Calculations on the reaction O-H* + MoO2Cl2 → O-MoO2Cl* + HCl at a full inhibitor layer of butanethiol (bound by BuSH + OH* → C4H9S* + H2O; 4.1 per nm²), less one molecule per cell, on amorphous WO3 surface bearing 4.1 OH groups per square nanometer, a model of the native oxide on W metal (10 Pa gas pressure, 1.46 nm² cell) with transition-state theory on r2SCAN+rVV10 (remark: not checked against measurements; one patch of a glass that a learned potential made; with estimated vibrations) yield a log10 of the pre-exponential factor for the reaction from the adsorbed state in s⁻¹ at 400 °C of 13.2 and a lg(k/s⁻¹) for the reaction starting from the adsorbed state, 400 °C of 4.4.

Calculations on the reaction Ga(CH3)3(g) + H* → Ga(CH3)2* + CH4(g) (exchange with a surface group; the two bonds swap partners) at a surface Si atom on H:Si(001)-2×1 (2.36 nm² supercell) with r2SCAN+rVV10 (remark: its k-points omit Γ, so the gap may be too wide) yield an E_LUMO of the reacted slab vs. vacuum (any gas-phase product removed) of -3.27 eV.

Calculations on a hydrogen ion (H⁺, N–H bonded) at a wurtzite GaN 180° DW (wall plane (10-10)) (IDB*-type inversion domain wall (zigzag), defect in the +1 charge state, areal defect density 1/99 Å⁻²) with r2SCAN+rVV10 yield a distance from H to its nearest bonded neighbor at the lowest-energy domain-wall site of 1.02 Å, a H Bader charge at the energetically favoured wall site of 0.30 e, a d_min(H) in the preferred domain of 1.01 Å and a H Bader charge in the more stable domain of 0.25 e.

Calculations on a C atom (bonded to 4 Si at 1.74 to 1.85 Å; 2.2 Å from the defect's centre; 1.8 Å into the 4H-SiC from the interface at the Si face (0001) of 4H-SiC) at a C dangling bond (backed by three Si, a C adatom over a second-layer C) (charge 0; spin moment 1 μB; 0.4 Å into the amorphous SiO2 from the interface at the Si face (0001) of 4H-SiC) in a stack of 4H-SiC substrate with its polar faces covered by nitrided SiO2 with r2SCAN ΔSCF on HSE06 geometries (remark: atoms' shifts narrowly missed their lab check; one small model of the interface; the mean of any spin-split line) yield a C 1s core-level shift relative to the mean binding energy inside defect-free 4H-SiC of -1.03 eV.

With optB88-vdW//rev-vdW-DF2, we obtain for CH3NC(ads) on Mo(321) (remark: the same calculation in rev-vdW-DF2 missed its lab check) a formation energy relative to CH4(g), NH3(g) and H2(g) of 1.09 eV.

With BEEF-vdW on rescaled rev-vdW-DF2 geometries, we obtain for Mo-substituted Rh(110) (one host atom replaced in the top layer) (remark: the same calculation in rev-vdW-DF2 missed its lab check on pure metals) an energy to replace one rhodium atom with molybdenum using the elemental solids as reservoirs of -0.39 eV and an E_seg (vs. equivalent site 5.2 Å deep, negative when this site is preferred) of 0.58 eV.

With CCSD(T)//ωB97X-D3(BJ), we obtain for gaseous Mo(CO) (name: carbonylmolybdenum) a vertical ionization energy of 6.69 eV and a first adiabatic ionization energy of 6.28 eV.

Calculations on the reaction O-H* + Mo(PhEt)2 → O-Mo(PhEt)(PhEt·H)* (Mo(PhEt)2 = bis(ethylbenzene)molybdenum) at a full inhibitor layer of butylphosphonic acid (bound by BuPO3H2 + OH* → PC4H10O3* + H2O; 3.4 per nm²), less one molecule per cell, on amorphous SiO2 with 4.1 OH per 100 Å² of surface (10 Pa gas pressure, 1.45 nm² cell) with transition-state theory on HSE06-D3(BJ)//r2SCAN+rVV10 (remark: not checked against measurements; a spectator ligand has slipped on or left its metal; an unconfirmed saddle; one patch of a glass that a learned potential made; the slab has a lower form; with estimated vibrations) yield a k_B T² d ln k/dT for the reaction from the adsorbed state at 250 °C of 3.25 eV, a lg(k/s⁻¹) for the reaction starting from the adsorbed state, 250 °C of -18.5, a log10 of the backward rate constant (s⁻¹) at 250 °C of -5.4 and a log10 of the reaction probability at 250 °C of -29.0.

Calculations on CH3Cl* → CH3* + Cl* on Al/Ir-terminated IrAl(110) with r2SCAN+rVV10//rev-vdW-DF2 (remark: not checked against measurements) yield an energy change of the surface reaction, each species adsorbed on its own of -1.07 eV.

Calculations on tantalum replacing gallium in beta-Ga2O3 in C2/m, no. 12 (octahedral Ga site, +2 charge state, phonon-carrier scattering neglected, defect concentration 1×10²⁰ cm⁻³, lattice parameters b < c < a) with r2SCAN + T-matrix and Boltzmann transport (remark: this method missed its lab check on dopants that give free carriers; the defect's scattering is probably a little low) yield a lattice thermal conductivity along the a axis at 300 K of 10.8 W/(m K), a b-axis lattice thermal conductivity κ_lat at 300 K of 16.8 W/(m K) and a lattice thermal conductivity perpendicular to the ab plane at 300 K of 13.6 W/(m K).

With r2SCAN, we obtain for a native nickel interstitial in Ni2Si in Pnma, no. 62 (remark: not checked against measurements) a migration volume for diffusion along [100] of 1.2 Å^3, an attempt frequency for hops along the a axis (Vineyard theory) of 1.0 THz and a modulus of the transition state's imaginary vibrational frequency for the jump along the a axis of 2.0 THz.

With r2SCAN, we obtain for C on Ge's site at the 30° Shockley partial in Ge in Fd-3m (Burgers vector 1/6⟨112⟩, line along ⟨110⟩, glide plane (111), core structure: glide set, with its core atoms paired along the line, one defect per 16.1 Å of line) a nearest-neighbour distance of C in the bulk, charge state 0 of 2.1 Å, a Löwdin charge of C in the bulk, charge state 0 of -0.61 e and a relaxation volume Ω_rel in the bulk for charge state 0 of -27.0 Å^3.

With rev-vdW-DF2, we obtain for AlH3(NEtMe2) adsorbed on bare Cu(111) (molecularly adsorbed at 1.14 per nm²) (remark: the same calculation in r2SCAN+rVV10 missed its lab check; at best metastable, as a reacted form is lower in r2SCAN+rVV10) an electronic adsorption energy ΔE_ads, exothermic negative of -1.60 eV.

With HSE06, we obtain for zinc replacing molybdenum in 2H-MoS2 in P6_3/mmc, no. 194 a (0/-) level relative to the valence band maximum of 0.22 eV, a (0/-) level's depth below the conduction band minimum of 1.22 eV, a (-/2-) level relative to the valence band maximum of 1.05 eV and a (-/2-) level's depth below the conduction band minimum of 0.40 eV.

Calculations on HfO2 (polar orthorhombic Pca2₁) doped with Sr on 3.12% of the cation sublattice and charge-balanced by vacancies on 1.56% of O sites ((001) film, equibiaxial strain +1%, one SQS realization, cell contents Hf31SrO63) with LDA (remark: not checked against measurements) yield a unit-cell parameter a of 5.245 Å, a unit-cell dimension along the b axis of 5.032 Å and a cell parameter c of 4.987 Å.

With ωB97M(2)//PBE0-D3(BJ), we obtain for the gas-phase reaction Zn(NEt2)2 → ZnH(NEt2) + EtN=CHMe (remark: not checked against measurements) a H_TS − H_reactants at 298 K, single step of 179.3 kJ/mol.